First-principles data

| Compound | Symmetry | Method | Result |
|---|---|---|---|
| Mn6Al5Si6 | I4/mmm | r²SCAN+rVV10 | ρ_calc 5.26 g/cc; decomposition energy ΔEd (compound minus competing phases) 23 meV per atom; E_coh per atom 4.35 eV/atom; density of states at the Fermi level 0.23 per eV per atom |
| Mg2RuO4 | Fd-3m | r²SCAN | ρ_calc 4.70 g/cc; decomposition energy ΔEd (compound minus competing phases) 290 meV per atom; E_coh per atom 4.93 eV/atom |
| LiSbO3 | Pnna | r²SCAN | ρ_calc 5.42 g/cc; decomposition energy ΔEd (compound minus competing phases) -51 meV per atom; E_coh per atom 4.38 eV/atom |
| Cs4HgCdSn2 | P42/m | r²SCAN+rVV10 | ρ_calc 4.86 g/cc; decomposition energy ΔEd (compound minus competing phases) 44 meV per atom; E_coh per atom 1.81 eV/atom |
| Hg2TeF5 | Cm | DFT-LDA | ρ_calc 7.44 g/cc; density of states at the Fermi level 0.05 per eV per atom |
| NiPtS2Br2 | P-3m1 | r²SCAN+rVV10 | ρ_calc 6.24 g/cc; decomposition energy ΔEd (compound minus competing phases) 10 meV per atom; E_coh per atom 3.92 eV/atom |
| FeNiB2 | Amm2 | r²SCAN | ρ_calc 7.10 g/cc; decomposition energy ΔEd (compound minus competing phases) -7 meV per atom; E_coh per atom 5.69 eV/atom; density of states at the Fermi level 0.28 per eV per atom |
| ZnBe2S3 | Fdd2 | r²SCAN+rVV10 | ρ_calc 3.12 g/cc; decomposition energy ΔEd (compound minus competing phases) 17 meV per atom; E_coh per atom 4.24 eV/atom |
| GeCl3 | R-3c | r²SCAN+rVV10 | ρ_calc 3.19 g/cc; decomposition energy ΔEd (compound minus competing phases) 253 meV per atom; E_coh per atom 2.81 eV/atom; density of states at the Fermi level 0.46 per eV per atom |
| AlSiSe | R-3m | r²SCAN+D4 | ρ_calc 3.01 g/cc |
| Cu3Ga2RhO6 | P63/mcm | r²SCAN+U | ρ_calc 6.54 g/cc; decomposition energy ΔEd (compound minus competing phases) -13 meV per atom |
| Zr8C3O2 | C2/m | r²SCAN | ρ_calc 6.61 g/cc; decomposition energy ΔEd (compound minus competing phases) 76 meV per atom; E_coh per atom 7.06 eV/atom; density of states at the Fermi level 0.50 per eV per atom |
| Mn2BeB7 | Pm | r²SCAN | ρ_calc 4.38 g/cc; E_coh per atom 5.55 eV/atom; density of states at the Fermi level 0.051 per eV per atom |
| Cu6SnTa6SiO22 | R-3 | r²SCAN+U | ρ_calc 8.05 g/cc; decomposition energy ΔEd (compound minus competing phases) 42 meV per atom |
| RaSiO3 | Pnma | r²SCAN | ρ_calc 5.91 g/cc; decomposition energy ΔEd (compound minus competing phases) -8 meV per atom; E_coh per atom 6.10 eV/atom |
| Bi9Sb4As3 | R-3m | r²SCAN+rVV10 | ρ_calc 8.97 g/cc; decomposition energy ΔEd (compound minus competing phases) 83 meV per atom; E_coh per atom 2.65 eV/atom; density of states at the Fermi level 0.21 per eV per atom |